r2SCAN on r2SCAN+rVV10 geometries predicts that a Ta atom (bonded to 5 Cl, and to Al of the surface) of intact adsorbed TaCl5 on bare RuAl(110) (coverage 1.00 per nm²) (remark: at best metastable, as a reacted form is lower) has an initial-state Bader charge of Ta (no core hole) of 1.86 e, a Q_Bader of Ta (final state, incl. core-hole charge) of 1.30 e and a number of electrons gained by the adsorbate on core-hole formation from Bader analysis, which overestimates the charge transfer of 1.27. r2SCAN gives an O atom (bonded to 1 In, 1 Ga and 2 Zn; 2.84 Å from the defect) at an O vacancy holding one H (charge +1; as H on metal; the missing O was bonded to 1 In and 3 Zn; nearest metals Zn at 1.9 Å, Zn at 2.0 Å, In at 2.0 Å, Zn at 2.8 Å and Zn at 3.3 Å) in a-InGaZnO4 (remark: not checked against measurements; a learned potential made the glass; includes a lasting rearrangement of the glass; without the cell's charged background, about 0.2 eV higher per unit of positive charge; with the core hole its sign may differ) an initial-state O 1s binding energy relative to the average for oxygen in the defect-free film of 0.27 eV and an initial-state O 1s core-level binding energy shift relative to the same atom in the defect-free structure of 0.10 eV. r2SCAN + spin-orbit coupling predicts that LiCaSn [P-6m2, #187] (cell and coordinates from the r²SCAN meta-GGA) has a ⟨vF⟩ of 4.14 ×10⁵ m/s. r2SCAN+rVV10 predicts that HfCp(NMe2)3 adsorbed on Si(100)-(2×1), with one Cl on each dimer atom (molecularly adsorbed at 0.85 per nm²) (remark: not checked against measurements; the gap nearly closes, so it's sensitive to the cell and method) has a ΔE_ads (negative means binding) of -0.62 eV.